Simulation summary

PBEsol predicts that rhombohedral ZnMgLi₂H₆ (space group R3) (under 12 GPa) has a static permittivity of 12.